DFT results

r²SCAN run on Σ5 (430)/(100)[001] asymmetric tilt grain boundary in fcc Cu finished: closest Cu-Cu approach = 2.32 Å